{"compound": "m-hafnium(IV) oxide", "system": "complex formed by N on the O site and interstitial H (N_{O}–H_{i}), charge -1, spin 1/2, on the O site with 3 Hf at a mean 2.08 Å, about C1 symmetry, nucleus: Hf with 7 O at 2.06 to 2.24 Å, 3.38 Å from the atom with the most spin", "method": "DD-PBE0 on HSE06 geometries", "remark": "hardly checked against measurements for such a metal; this charge is never the stable one; the orbital term is left out, and may be large; the isotropic part lacks core polarization", "¹⁷⁷Hf isotropic hyperfine parameter a_iso [MHz]": 16.4, "dipolar ¹⁷⁷Hf hyperfine coupling constant T (A∥ = a_iso + 2T) [MHz]": -0.97}
{"compound": "ordered Hf0.5Zr0.5O2", "space_group": "Pc", "system": "oxygen–zirconium divacancy (V_{O}–V_{Zr}), polar orthorhombic phase, Hf and Zr in alternate (001) planes, charge -3, spin 1/2, on the O site with 1 Hf and 2 Zr at a mean 2.11 Å, about C1 symmetry, nucleus: Hf with 7 O at 2.03 to 2.28 Å, 3.5 Å from the atom with the most spin", "method": "DD-PBE0 on HSE06 geometries", "remark": "the isotropic part lacks core polarization", "¹⁷⁷Hf isotropic hyperfine parameter a_iso [MHz]": 27.0, "dipolar ¹⁷⁷Hf hyperfine coupling constant T (A∥ = a_iso + 2T) [MHz]": 0.74}
{"compound": "HfSiO4", "space_group": "I41/amd", "system": "vacancy of Hf, charge +1, spin 1/2, about C1 symmetry, nucleus: Hf with 8 O at 2.09 to 2.28 Å, 4.56 Å from the atom with the most spin", "method": "hybrid DFT (HSE06)", "remark": "the state is in doubt; the isotropic part lacks core polarization", "¹⁷⁷Hf isotropic hyperfine parameter a_iso [MHz]": -1.14, "dipolar ¹⁷⁷Hf hyperfine coupling constant T (A∥ = a_iso + 2T) [MHz]": 0.05}